First-principles data

HSE06 run on Ge2PtS2Te2, sheet finished: VBM depth below vacuum = 6.25 eV
r²SCAN run on CdHgSSe (P3m1), (11-20) surface, 6.4 Å film finished: VBM depth below vacuum = 5.99 eV
PBEsol run on CdAl4Sb4S(11-20) slab (R3m), 4.3-Å-thick slab finished: VBM depth below vacuum = 5.25 eV
PBEsol run on CuAsSe2, (100) film, about 8 Å thick (on the ordered crystal's own axes), with P for the outermost As finished: VBM depth below vacuum = 5.12 eV
HSE06 run on barium copper selenide (BaCu2Se2) (P-3m1), (11-20)-oriented surface, 6.3-Å-thick slab finished: VBM depth below vacuum = 3.95 eV
r²SCAN run on AcAt3 (P63/m), (0001) surface, 4.9 Å film finished: VBM depth below vacuum = 6.66 eV
r²SCAN run on magnesium platinum oxide (MgPtO3) (R3c), (11-20)-oriented surface, 7.7-Å-thick slab finished: VBM depth below vacuum = 6.26 eV
PBEsol run on Zn5SSe2Te2(100) slab (I-4m2), 8.2-Å-thick slab finished: VBM depth below vacuum = 5.19 eV
PBEsol run on strontium orthosilicate(010) slab (Fddd), 5.1-Å-thick slab finished: VBM depth below vacuum = 5.13 eV
LDA run on potassium chloride (KCl2) (C2/m), (010)-oriented surface, 8.7-Å-thick slab finished: VBM depth below vacuum = 5.85 eV
EV93 run on CdInPSe (R3m), (11-20) surface, 6.3 Å film finished: VBM depth below vacuum = 5.14 eV
LDA run on Al6AsSb5 (C2), (100) surface, 19.3 Å film finished: VBM depth below vacuum = 5.09 eV